Au4AgIn (C2/m) / r²SCAN+SOC / mean atomic volume: 17.9 Å^3/atom